First-principles data

According to PBE+U, ordered ZnTe0.5Se0.5 [P-4m2, no. 115] has a mixing enthalpy with respect to F-43m ZnSe and F-43m ZnTe of 22.04 meV/atom.